Computed values

| compound | space group | functional | result |
|---|---|---|---|
| HfCoKS3 | P21/m | r²SCAN | site-averaged Co spin moment (incl. induced contributions) 2 μ_B |
| Zn3Pd2Mg3 | Cmcm | r²SCAN | orbital-resolved DOS at EF for Pd 4d (eV⁻¹ per Pd atom) 0.18; orbital-resolved DOS at EF for Zn 3d (eV⁻¹ per Zn atom) 0.006 |
| Sn2Se3 | Pnma | r²SCAN+rVV10 | Pugh ratio (K/G) 1.84; longitudinal speed of sound 2.88 km/s; transverse speed of sound 1.62 km/s; average sound speed v_avg 1.80 km/s; Debye temp. 179 K; minimum phonon thermal conductivity 0.38 W/(m·K) |
| ZnIr3Mg4 | I4/mmm | r²SCAN | unscreened Drude plasma frequency ħω_p 5.24 eV; unscreened plasma energy (minimum over polarisation directions) 5.04 eV; lowest volume plasmon energy Ep 15.12 eV; localized surface plasmon resonance quality factor −ε1/ε2 at 633 nm 0.67; percentage of solar radiation absorbed by an opaque slab 33 %; visible transmittance T_vis at a film thickness of 10 nm 27 % |
| VCs3F6 | P21/c | r²SCAN+U | theoretical Eg (direct) 1.90 eV |
| IrPrGe | Pnma | r²SCAN | DOS at EF 0.37 per eV per atom |
| CrIrO4 | Cmmm | r²SCAN+U | volume 10 A^3/atom |
| MnKCs2F6 | I4/mmm | r²SCAN+SOC | magnetocrystalline anisotropy coefficient 0.64 MJ/m³; E_MAE 0.74 meV per magnetic atom; μ₀H_a 6.4 T; magnetic hardness parameter 3.57; theoretical (BH)_max 13 kJ/m³; spin magnetization μ₀M 0.25 T |
| Sc8OSe4S3 | R-3m | r²SCAN | main component Vzz of the EFG tensor at O 0.00 ×10²¹ V/m²; main component Vzz of the EFG tensor at S 1.67 ×10²¹ V/m²; EFG asymmetry (S) 0.72; magnitude of CQ(S) 2.80 MHz; highest zero-field quadrupole resonance frequency of the S nuclei 1.52 MHz |
| ZnIO4H | Cc | r²SCAN+SOC | r2SCAN gap with SOC 3.83 eV |
| GaPdIrSc | F-43m | r²SCAN | Re εr at 633 nm wavelength -0.07; ε″(633 nm) 10 |
| BiAg7F12 | R-3 | r²SCAN | magnetization 0.075 T; Fermi-level spin polarization -100 % |
| C16H13N3O4 | P-1 | r²SCAN+rVV10 | formation enthalpy -0.1 eV atom⁻¹ |
| Cr3RhIr4 | I4/mmm | r²SCAN | ρλ along the worst axis 26.3 ×10⁻¹⁶ Ω m² |
| CaMnTi(PO4)3 | Cc | r²SCAN+U shifted to the HSE06 gap | theoretical absorption onset energy minus bandgap 0.15 eV; direct optical absorption onset E_onset at 10 μm⁻¹ 3.22 eV; absorption coefficient at 589 nm from direct transitions 0.00 per μm; ideal solar conversion efficiency of a 0.5 micron thick PV cell without phonon-assisted absorption 8.2 % |
| CuPd5Mg6 | Immm | r²SCAN | unscreened Drude plasma frequency ħω_p 7.23 eV; unscreened plasma energy (minimum over polarisation directions) 6.56 eV; lowest volume plasmon energy Ep 12.22 eV; localized surface plasmon resonance quality factor −ε1/ε2 at 633 nm 1.7; percentage of solar radiation absorbed by an opaque slab 21 %; visible transmittance T_vis at a film thickness of 10 nm 47 % |